Calculated properties

## La3Pt2Cu4 in C2/m, (001) slab, 8.0 Å thick layer
HSE06 results
remark: doubtful: it includes the strain energy of another functional's geometry
surface formation energy: 0.92 J m⁻²

## η-TiNi3 in P63/mmc, (0001) surface, 6.2 Å film
LDA results
N(E) within ~0.2 eV of EF: 1.267 states/eV per atom

## SnGeS2Se2 in P21/m, In substituting for Sn, 1 in 4
DD-r²SCANH results
remark: doubtful
calculated widest DOS gap near the Fermi level EF: 0.402 eV
total magnetization of the cell: 1 Bohr magnetons

## Ta3W2Ru in P4/mmm, (110) slab, 9.0 Å thick layer
HSE06 results
E_vac − EF: 4.75 eV

## SrCaIrPtSn4 in Amm2
HSE06 results
average volume per atom: 23.5 Å3/atom

## TlSe-type KInS2 in I4/mcm, (100) slab, 15.4 Å thick layer
LDA results
remark: doubtful: it includes the strain energy of another functional's geometry
surface formation energy: 0.30 J m⁻²

## Ta4Pt2CoNiCu4Al4 in I-42m
HSEsol results
average volume per atom: 13.9 Å3/atom

## VMo3 in Immm, (010) surface, 8.7 Å film
PBEsol results
surface formation energy: 3.11 J m⁻²